DFT results

- pristine amorphous Al2O3, etch step COF2(g) → COF (on 1 Al and 1 O) + F (on 1 Al), with the surface's O-Al parted (COF2 breaking its C-F bond), 1.11 nm² cell: r²SCAN+rVV10 (remark: one patch of a glass that a learned potential made) calculated electronic gap of the starting thin slab model, counting surface states 4.30 eV, calculated HOMO–LUMO gap of the thin slab with the reaction products adsorbed, including surface states 4.42 eV
- gallium zinc oxide (amorphous, 1 Ga per 1 Zn), O atom (of a hydroxyl; neighbours Ga at 1.88 Å (which has 5 O), Zn at 2.02 Å (4 O); H at 0.994 Å; 0.99 Å from the defect) at interstitial H (charge +1; as a hydroxyl; nearest metals Zn at 2.2 Å, Ga at 2.3 Å, Zn at 2.4 Å, Zn at 2.6 Å and Ga at 2.6 Å), 1 eV broadening, energy scale calibrated to ZnO's measured peak: LAK with a full core hole on r²SCAN geometries (remark: not checked against measurements; a learned potential made the glass) maximum cross section σ_max of the sole O K-edge absorption peak 1.57 Mb
- O vacancy with 2 N in place of 2 O beside it near the interface of amorphous HfO2 on amorphous SiO2, 0.3 Å into the amorphous HfO2 from interface 1: HISS (remark: one site in one model; a metastable level in HSE06; includes a wider rearrangement of the stack; the same calculation in HSE06 missed its lab check) (+1/0) charge transition level above the a-HfO2 VBM 1.98 eV, (0/-1) charge transition level above the a-HfO2 VBM 5.95 eV, (-1/-2) charge transition level above the a-HfO2 VBM 4.81 eV
- C-site vacancy close to the SiO2/4H-SiC interface, model 3 with SiO2 on both polar faces, 3.8 Å into the 4H-SiC from interface 1, the Si face, (0001), of 4H-SiC against SiO2, at a site bonded to 4 Si: r2SCAN (remark: one site in one model; the same calculation in HSE06 missed its lab check) effective correlation energy U_eff at charge state +1 0.29 eV, effective correlation energy U_eff at charge state 0 1.05 eV, effective correlation energy U_eff at charge state -1 0.15 eV
- vapor-phase conversion of TaH(CH3O)4 and AlH3 into TaH2(CH3O)3 and AlH2(CH3O) by exchange of ligands: collision-limit rate theory on PBE0-D3(BJ)//ωB97X-D3(BJ) (remark: not checked against measurements; no saddle was found, and the real rate may be far lower; the pair may be trapped as a complex) upper-bound log₁₀[k_∞(100 °C)/(cm³ molec⁻¹ s⁻¹)] -9.7, upper-bound log₁₀[k_∞(200 °C)/(cm³ molec⁻¹ s⁻¹)] -9.5, upper-bound log₁₀[k_∞(300 °C)/(cm³ molec⁻¹ s⁻¹)] -9.4, upper-bound log₁₀[k_∞(400 °C)/(cm³ molec⁻¹ s⁻¹)] -9.3
- TaN/o-Hf0.5Zr0.5O2/TaN stack in short circuit ((001)-oriented Pca2_1 film, Ta-terminated (111) electrodes), 8 cation planes thick, ordered alloy, rock-salt TaN strained to fit the film, abrupt single-domain model, polarization counted from cubic fluorite, with 1/2 N added for each outermost cation at its top interface, polarized toward the top interface: r²SCAN+rVV10 (remark: not checked against measurements; an electrode reconstructed; the film became distorted at an interface; an electrode reconstructed in the reference capacitor; includes any change in the interface's reconstruction) excess-N formation energy E_f relative to the stoichiometric interface (μ_N from N2 at 0 K, uncorrected) -3.28 eV per N added
- H_i near the Al2SiO5/GaN(0001) interface, 2.4 Å into the GaN from interface 2, the N face, (000-1), of GaN against Al2SiO5, bonded to 1 Ga + 1 N at charge +1, bonded to 2 Ga at charge -1: HISS (remark: one site in one model; the same calculation in HSE06 missed its lab check) effective correlation energy U_eff at charge state 0 -3.08 eV
- MoOI3(a) → MoOI2(a) + I(a) on the Si-terminated (110) face of Mo5Si3: optB88-vdW//rev-vdW-DF2 (remark: this method puts whole depositions too far uphill) reaction energy for separately adsorbed reactants and products -0.99 eV
- the aqueous cleavage of the Si-O bond of Si(OSiH3)(OH)2-OSiH3 (a cluster model of SiO2) by acid hydrolysis with H3O⁺, no further explicit waters, etchant at 1 mol/L, associative path: ωB97M-V/C-PCM//B3LYP-D4 (remark: this method missed its lab check; with so few waters the barrier may be far off) Gibbs free energy barrier at 25 °C (largest rise from the reactants or any preceding minimum) 57.9 kJ mol⁻¹, common logarithm of the transition-state theory (TST) rate per bond per second in 1 molar etchant at 25 °C 2.6
- wurtzite gallium nitride, beryllium in an interstitial position neighboring gallium-site iron, charge +1, Cs symmetry, local vibrational mode: the 6th highest of 7, mostly of atoms other than the defect's Be, in a phonon gap: r2SCAN kinetic energy distribution (KED) fraction for the more strongly contributing of 2 N atoms located 1.64 Å from the defect Be 0.40, mode kinetic energy fraction on N at 1.64 Å from the defect Be atom (lower value of 2 such neighbors) 0.39, kinetic energy distribution (KED) fraction for the Be atom in the defect 0.05, fractional contribution to the mode kinetic energy from a Ga neighbour 2.27 Å away from the Be of the defect 0.04, fractional contribution to the mode kinetic energy from a Ga neighbour 2.28 Å away from the Be of the defect 0.04
- Br-covered Ag(111) at a coverage of 1.2 Br atoms/nm², starting from the clean surface, 0.86 nm² cell: r²SCAN+rVV10 (remark: from a provisional projection) pre-modification mean ICOHP of the Ag-Ag back bonds that survive, at surface Ag that becomes bonded to 1 added Br -0.62 eV, mean ICOHP of the intact Ag–Ag back bonds after modification, for surface Ag bonded to 1 added Br -0.58 eV
- AlClI3 adsorbed on Al-terminated Ni2Al3(10-11): RPBE//rev-vdW-DF2 (remark: the same calculation in rev-vdW-DF2 missed its lab check; an adsorbate has partly split; some starts fell apart, so it may be short-lived) formation energy (reference phases: Al(s), HCl(g), HI(g), H2(g)) -5.59 eV